{"formula": "indium phosphide (InP)", "case": "In(i) center, μ_tot(q = +3) = 0 μB, μ_tot(q = +2) = 1 μB", "xc": "r2SCAN + one-dimensional multiphonon theory with HSE06 coupling", "remark": "other routes probably dominate; depends on where the coupling is taken; such values missed their lab check badly, and real capture can be far faster", "direct non-radiative multiphonon capture cross-section for holes at 300 K, defect initially in charge state +2 [cm²]": 2.5e-21}
{"formula": "magnesium oxide (MgO)", "case": "B(Mg)-Na(Mg), charge +1, spin 1/2, about C1 symmetry, nucleus: Mg with 6 O at 2.02 to 2.12 Å, 2.11 Å from the atom with the most spin", "xc": "r2SCAN on HSE06 geometries", "local spin population from Voronoi analysis [electrons]": 0.002}
{"formula": "aluminum nitride (AlN)", "case": "Pd(Al) center, μ_tot(q = +2) = 1 μB, μ_tot(q = +1) = 2 μB", "xc": "HSE06 hybrid DFT", "remark": "such energies were too low in their lab check", "classical (Franck-Condon) emission energy for radiative electron capture at charge +2 [eV]": 4.79, "vertical photoionisation energy for hole release from charge state +2 [eV]": 0.81}
{"formula": "bulk InAs (F-43m) in which Ca substitutes for 6.25% of the In (N_Ca = 1.1×10²¹ cm⁻³)", "case": "neutral dopant repeated periodically, cell clamped at the dopant-free r2SCAN+rVV10 lattice, SO coupling ignored", "xc": "TASK on r2SCAN geometries", "remark": "the same calculation in HSE06 missed its lab check", "theoretical dopant-induced band-gap change ΔEg between host-derived band edges [eV]": 0.270}
{"formula": "amorphous SiO2 with 4.1 OH per nm²", "case": "reaction O-H* + O-ZnCl* → (O)2Zn* + HCl (later ligand exchange; following O-H* + ZnCl2 → O-ZnCl* + HCl; the grafted Zn is bonded to one O and one OH of the surface), 1.45 nm² cell", "xc": "r2SCAN+rVV10", "remark": "not checked against measurements; may be largely strain; one patch of a glass that a learned potential made", "ΔE_rxn (separated products) [eV]": 1.97, "energy change of reaction up to the adsorbed products [eV]": 1.36, "E_des (product) [eV]": 0.61}
{"formula": "hydroxylated monoclinic HfO2(-111), with 2.3 terminal OH, 2.3 bridging OH and 2.3 H2O per nm²", "case": "one impact of a neutral 25 eV Ar atom, incident along the normal, aimed at a point 0.1 Å from the highest Hf atom, on a line that passes 1.78 Å from O 1.0 Å below the top and 0.10 Å from Hf 2.1 Å below the top, slab at 0 K, depths below the host's highest atom, negative above it", "xc": "r2SCAN molecular dynamics", "remark": "the total energy wasn't well conserved; one trajectory, not a mean", "increase in potential energy at t = 1.2 fs [eV]": -0.03, "increase in potential energy at t = 7.1 fs [eV]": -0.03, "increase in potential energy at t = 13 fs [eV]": 0.17, "increase in potential energy at t = 18.9 fs [eV]": 1.33, "increase in potential energy at t = 26.2 fs [eV]": 10.95, "increase in potential energy at t = 30.3 fs [eV]": 20.11}
{"formula": "pentatitanium trisilicide (Ti5Si3)", "sg": "No. 193", "case": "random distribution of silicon vacancies, defect concentration 17% on the Si sublattice, 6.2 per 100 sites overall, FM starting configuration, frozen lattice, orientationally averaged", "xc": "LDA + Kubo-Greenwood on PBEsol geometries", "remark": "may be somewhat high, as the method gives the perfect crystal a resistivity too; the host has few or slow carriers, so it may be off severalfold; relaxed without spin", "spin-up residual resistivity (spin parallel to the initial moments) [μΩ·cm]": 280, "residual electrical resistivity of the down-spin subband alone (initial moments taken as spin up) [μΩ·cm]": 280}
{"formula": "Rh", "sg": "Fm-3m", "case": "adsorbed atomic N on the (111) surface, unreconstructed, with the B step (close-packed, with a triangular microfacet), on the vicinal (332) surface with terraces 12.3 Å wide, one N per 8.0 Å of step, with N at the step, bonded to 1 Rh of the step's edge", "xc": "GGA-PBEsol", "remark": "not checked against measurements; on a coarse k-mesh; may be a saddle", "site energy referenced to the most favourable position at the step [eV]": 1.60}
{"formula": "free-standing ZrO2 slab (parent phase: polar orthorhombic Pca21, orientation: (001), cation layers: 6)", "case": "bulk P ∥ c, 1×2 cell, 1 × [OH⁻(ads) on the +P face, H⁺(ads) on the −P face] per 53 Å² cell", "xc": "LDA on r2SCAN+rVV10 geometries", "remark": "not checked against measurements; includes the effect of the field from its faces' net charge; rough, as the bare film leaves this phase", "E(products) − E(reactants) per pair of charges put on the faces when the bare slab takes up H2O [eV]": -0.902}
{"formula": "Al2O3(0001) (α phase, clean surface)", "case": "ordered monolayer of the phosphonic acid C7H9O3P (R-PO(OH)2 → RPO3H* + H*, R = benzyl, H* on a surface anion), 2.56 molecules per square nanometre, with 1 in the computational cell", "xc": "rev-vdW-DF2", "remark": "this kind of calculation missed its lab check; such tilts were far too large; protons moved, so the layer isn't quite the equation's product; includes a rearrangement of the surface", "cant angle of the chains from the surface normal [deg]": 61}
{"formula": "rock-salt lead selenide", "sg": "No. 225", "case": "Ta(Pb) center", "xc": "DD-RSH-CAM + a hydrogenic model with r2SCAN's band mass", "remark": "spin-orbit coupling matters here, and is left out; less sure for a partly filled d or f shell; this method missed its lab check", "charge-state transition level (+3/+2) referenced to the VBM [eV]": 0.54, "charge-state transition level (+3/+2) under the CBM [eV]": 0.00, "charge-state transition level (+2/+1) referenced to the VBM [eV]": 0.54, "charge-state transition level (+2/+1) under the CBM [eV]": 0.00, "charge-state transition level (+1/0) referenced to the VBM [eV]": 0.54, "charge-state transition level (+1/0) under the CBM [eV]": 0.00}
{"formula": "reaction SiH3CH3* → CH3* + SiH3* on Si-terminated TaSi2(10-12) precovered with 7.9 CH3 per nm²", "case": "cell cross-section 1.53 nm^2", "xc": "optB88-vdW//rev-vdW-DF2", "remark": "the same calculation in rev-vdW-DF2 missed its lab check on clean surfaces' barriers; the surface itself rearranges; the layer rearranges into a higher form than its reference, and a lower one may exist; the layer has a lower arrangement that the search missed; the barrier may be too high, as the path starts above the reactants' lowest state; counts from the reactant's rearranged layer; the top may be too high, as its layer is in a higher form than the reactant's; further bonds break past the saddle", "reverse reaction barrier with respect to separately adsorbed products [eV]": 1.85}
{"formula": "amorphous In-Ga-Zn oxide (In:Ga:Zn = 5:1:6)", "case": "O atom (bonded to 3 In and 1 Zn at 2.19 to 2.27 Å), defect-free, quenched sample 7", "xc": "r2SCAN with semicore states", "remark": "such values missed their lab check; a learned potential made the glass", "¹⁷O QCC (C_Q) [MHz]": 2.97}
{"formula": "OsAl", "sg": "No. 221", "case": "suspended (110)-oriented film, 0.64 nm in thickness,, 3 atomic layers thick, [001] transport direction, T = 300 K", "xc": "PBEsol on rescaled r2SCAN geometries", "remark": "not checked against measurements", "G_ball/W (ΔEF = -0.2 eV) [G₀/nm]": 8.95, "G_ball/W (ΔEF = -0.1 eV) [G₀/nm]": 8.92, "G_ball/W (ΔEF = +0.1 eV) [G₀/nm]": 10.0, "G_ball/W (ΔEF = +0.2 eV) [G₀/nm]": 7.93}
{"formula": "am-In2O3", "case": "O atom (bonded to 3 In; to 4 In without the defect; 3.02 Å from the defect) at an O vacancy (charge 0; the missing O was bonded to 4 In; nearest metals In at 1.9 Å, In at 2.1 Å, In at 2.3 Å, In at 2.8 Å and In at 3.9 Å)", "xc": "LAK on r2SCAN geometries", "remark": "such values missed their lab check; a learned potential made the glass; the structure isn't a minimum in HSE06; it may ionize in a larger cell", "¹⁷O QCC (C_Q) [MHz]": 4.35}
{"formula": "(11-20) surface of wurtzite (P63mc) GaN", "case": "Δμ_H2O = -1.5 eV relative to a free H2O molecule at 0 K, lowest-energy termination found", "xc": "r2SCAN+rVV10", "remark": "this method missed its lab check", "specific surface energy [J/m²]": 1.34}
{"formula": "Ga7AlAs8", "sg": "F-43m", "case": "interstitial Ta, an ordered alloy", "xc": "r2SCAN meta-GGA", "Q_Bader(Ta), q = +2 [e]": 1.10, "Q_Bader(Ta), q = +1 [e]": 0.88, "Q_Bader(Ta), q = 0 [e]": 0.79}
{"formula": "cubic SrTiO3 (Pm-3m) with W on 3.7% of the Ti sites (6.2×10²⁰ cm⁻³)", "case": "periodic array of neutral dopants, at the undoped r2SCAN lattice, no spin-orbit coupling", "xc": "TASK on r2SCAN geometries", "remark": "the same calculation in HSE06 missed its lab check", "Fermi level relative to the valence band maximum [eV]": 2.925}
{"formula": "monoclinic (P21/c) HfO2 with Sr on 3.12% of the cation sites, compensating vacancies on 1.56% of the O sites and uncompensated vacancies on 3.12% of the O sites", "case": "stress-free, one quasi-random Hf31SrO61 cell", "xc": "HSE06 hybrid DFT", "remark": "not checked against measurements", "theoretical energy gap (counting any defect levels) [eV]": 1.82}
{"formula": "amorphous gallium-zinc oxide (2:1 Ga:Zn)", "case": "O atom (of a hydroxyl; neighbours Ga at 1.89 Å (which has 5 O), Zn at 1.95 Å (4 O); H at 0.968 Å; 0.97 Å from the defect) at interstitial H (charge +1; as a hydroxyl; nearest metals Zn at 2.4 Å, Ga at 2.4 Å, Ga at 2.6 Å, Zn at 2.6 Å and Ga at 2.8 Å)", "xc": "HSE06 on r2SCAN geometries", "remark": "such values missed their lab check; a learned potential made the glass; includes a lasting rearrangement of the glass", "¹⁷O QCC (C_Q) [MHz]": 7.34, "η (EFG)": 0.68}
{"formula": "rutile (titanium dioxide)", "case": "Pt(Ti) center, charge +1, spin 1/2, about C1 symmetry, nucleus: O with 3 Ti at 1.93 to 1.99 Å, 2.76 Å from the atom with the most spin, mean of 2 alike", "xc": "HSE06 hybrid DFT", "smallest-magnitude principal value of the ¹⁷O hyperfine tensor [MHz]": 0.01, "intermediate-magnitude principal value of the ¹⁷O hyperfine tensor [MHz]": -0.28, "¹⁷O A-tensor eigenvalue of largest magnitude [MHz]": -9.62, "core-polarisation term of the isotropic ¹⁷O HFCC [MHz]": 2.57}
{"formula": "a-HfO2/a-In2O3 stack", "case": "O vacancy with added 2 F (charge 0; 5.5 Å into the amorphous In2O3 from the interface; nearest its centre are In at 1.3 Å, F at 1.4 Å and O at 2.1 Å) in a stack", "xc": "PBEsol on HSE06 geometries", "remark": "atoms' shifts narrowly missed their lab check; one small model of the interface; includes a wider rearrangement of the stack", "defect-induced initial-state In 3d CLS of a single atom at 4.1 Å from the centre of the defect [eV]": 0.10, "defect-induced initial-state O 1s CLS of a single atom at 4.2 Å from the centre of the defect [eV]": 0.08, "defect-induced initial-state O 1s CLS of a single atom at 4.3 Å from the centre of the defect [eV]": -0.22, "defect-induced initial-state O 1s CLS of a single atom at 4.4 Å from the centre of the defect [eV]": 0.01, "defect-induced initial-state In 3d CLS of a single atom at 4.6 Å from the centre of the defect [eV]": 0.06, "defect-induced initial-state O 1s CLS of a single atom at 5.1 Å from the centre of the defect [eV]": -0.03}
{"formula": "the reaction COOH* → CO2* + H* on Ru(10-15) precovered with 8.9 CO per nm²", "case": "1.35 nm² cell", "xc": "RPBE//rev-vdW-DF2", "remark": "not checked against measurements; the layer rearranges into a higher form than its reference, and a lower one may exist; the search may have missed a lower arrangement of the layer", "ΔE_rxn (species adsorbed separately) [eV]": 0.19}
{"formula": "crystalline germanium (Fd-3m) doped to 1.4×10²¹ cm⁻³ with substitutional cadmium (3.12 atomic percent)", "case": "periodic array of neutral dopants, at the undoped r2SCAN lattice, conduction band edge taken at L", "xc": "r2SCAN meta-GGA", "remark": "the same calculation in HSE06 missed its lab check", "SOC-induced change in optical effective mass (undoped host, rigid bands, same hole concentration) [%]": 7}